Computed values

formula; symmetry; case; theory; result
Pr3Ta2N6; I4/mmm; -; PBEsol, Reuss's bound at 300 K; Reuss bulk modulus at 300 K by PBEsol 171.4 GPa
NaBaCoH6; P4/nmm; -; DFT (r2SCAN); volume 12 Å³/atom
CsPbSb; Imm2; temperature: 600, doping: 20; scattering in proportion to the density of states in r2SCAN with spin-orbit coupling; "Seebeck coefficient with 10²⁰ electrons per cm³ at 600 K, with scattering in proportion to the density of states -223 μV/K; Seebeck coefficient with 10²⁰ holes per cm³ at 600 K, with scattering in proportion to the density of states 200 μV/K"
ScFeP; Pnma; -; r2SCAN+rVV10; "density 5.09 g/cm³; energy above competing phases 53 meV/atom; cohesive energy 5.31 eV/atom; states at Fermi level 0.19 per eV per atom"
ZnBN; R-3m; -; r2SCAN+rVV10; "density 4.33 g/cm³; energy above competing phases 60 meV/atom; cohesive energy 5.14 eV/atom; states at Fermi level 0.09 per eV per atom"
TlCuO; P2_1/m; -; DFT (r2SCAN); net moment 0.0 μB/atom
double perovskite Sr2InSbO6; -; -; DFT (r2SCAN); "hole mass in the heaviest direction 2.67 mₑ; holes' distance to the next band at their edge 0.00 eV; electrons' least distance to the next band, among the states near their edge 2.71 eV; holes' least distance to the next band, among the states near their edge 0.00 eV; distance from the electrons' edge to the other spin's 0.00 eV; distance from the holes' edge to the other spin's 0.00 eV"
CuGa2Si2As5; C2; -; DFT (r2SCAN); "density 4.92 g/cm³; cohesive energy 3.57 eV/atom"
Sr7Tl6Br2; I4/mmm; -; DFT (r2SCAN); volume 33 Å³/atom
HoCoIn5; P4/mmm; -; DFT (PBEsol); "mean linear thermal expansion at 300 K in the full quasi-harmonic approximation by PBEsol 16.3 10⁻⁶/K; share of the other modes' expansion at 300 K that stiffening modes cancel, by PBEsol 0.0 %"
WB2Se3S; P3m1; -; r2SCAN+rVV10; volume 17 Å³/atom
aluminum orthotantalate; C2/m; -; DFT (r2SCAN); "electronic permittivity 3.65; lowest optical vibration at Γ 97 cm⁻¹; highest vibration at Γ, with the longitudinal shift 1054 cm⁻¹"
BeICl; Ima2; -; hybrid DFT (HSE06); calculated band gap 5.6 eV
RbK2Ag3Bi2; R-3m; element: Rb; r2SCAN, harmonic; root-mean-square displacement of Rb along one axis at 298 K by r2SCAN 0.188 Å
YScS2; R-3m; -; PBEsol with the coupling to phonons; Sommerfeld coefficient γ 7.40 mJ/(mol K²)
Ca3Y(BO3)3; Amm2; -; DFT (r2SCAN); volume 12 Å³/atom
CsYTe2; R-3m; -; r2SCAN+rVV10; "hole mass in the heaviest direction 2.75 mₑ; density-of-states mass of the holes 1.13 mₑ; holes' distance to the next band at their edge 0.00 eV; holes' least distance to the next band, among the states near their edge 0.00 eV"
CuAl11O17; P6_3/mmc; -; DFT (r2SCAN); "density 3.49 g/cm³; energy above competing phases 88 meV/atom; cohesive energy 6.24 eV/atom"
ThCu2As2; P-3m1; -; hybrid DFT (HSE06); "calculated least direct gap 1.10 eV; density 8.46 g/cm³"
Li2Si3B2O10; Fdd2; -; hybrid DFT (HSE06); calculated band gap 8.0 eV
TiReTc2; Fm-3m; -; DFT (r2SCAN); net moment 0.0 μB/atom
Na2SnSb2; I-42d; -; DFT (r2SCAN); electronic permittivity by r2SCAN 10.81
SrPb(CO3)2; Pm; -; DFT (r2SCAN); net moment 0.0 μB/atom
Zn2InO2(BO3); Pbam; -; DFT (r2SCAN); net moment 0.0 μB/atom
ThTe2Cl2; P-1; -; r2SCAN+D4; volume 35 Å³/atom
dipotassium ditelluride; P6_3/mmc; -; DFT (r2SCAN); "density 3.32 g/cm³; energy above competing phases 34 meV/atom; cohesive energy 2.54 eV/atom; states at Fermi level 0.70 per eV per atom"
Na3RhSi; P4/mmm; -; DFT (r2SCAN); "share of sunlight that a flat surface absorbs 35 %; plasmonic quality −ε1/ε2 at 633 nm 0.59; reflectance at 633 nm 51 %; transmittance of daylight through a film 10 nm thick 51 %; contrast of the reflectance between polarisations at 633 nm 10 points; mean ε2 of the transitions between bands from 800 to 2500 nm 22.1"
RbNa2Ag3As2; R-3m; -; r2SCAN+rVV10 with independent particles and r2SCAN+rVV10's gap, where absorption reaches 1 per μm; photon energy at which absorption reaches 1 per μm 0.79 eV
Li2UO4; Pbam; temperature: 300; DFT (r2SCAN); "lattice thermal conductivity in its best direction at 300 K by the Boltzmann equation in r2SCAN 17.96 W/(m K); lattice thermal conductivity in r2SCAN at 300 K in the worst direction 5.06 W/(m K); ratio of the lattice thermal conductivity in r2SCAN at 300 K in the best direction to that in the worst 3.6; mean lattice thermal conductivity with one isotope of each element at 300 K by the Boltzmann equation in r2SCAN 9.65 W/(m K); mean width of the phonons, as a share of their frequency, in r2SCAN at 300 K 2.5 %; share of the heat-carrying phonons' scattering that is by four-phonon collisions at 300 K by the Boltzmann equation in r2SCAN 6 %"
LiAcSbH; P3m1; -; hybrid DFT (HSE06); "electronic permittivity 10.02; lowest optical vibration at Γ 107 cm⁻¹; highest vibration at Γ, with the longitudinal shift 839 cm⁻¹; mean frequency of the polar vibrations 131 cm⁻¹"
Cs8Ta7SbF48; R-3; -; DFT (r2SCAN); static permittivity 6
NaZnP; P6_3/mmc; temperature: 300; Boltzmann equation in PET-OMAD (on a structure that the potential relaxed and DFT didn't); "mean lattice thermal conductivity at 300 K by the Boltzmann equation in a learned potential 3.00 W/(m K); lattice thermal conductivity in its best direction at 300 K by the Boltzmann equation in a learned potential 3.80 W/(m K); lattice thermal conductivity in its worst direction at 300 K by the Boltzmann equation in a learned potential 1.20 W/(m K); ratio of the best direction's lattice thermal conductivity to the worst's at 300 K by the Boltzmann equation in a learned potential 3.24; mean lattice thermal conductivity with one isotope of each element at 300 K by the Boltzmann equation in a learned potential 3.00 W/(m K); mean width of the phonons, as a share of their frequency, at 300 K by the Boltzmann equation in a learned potential 3.1 %"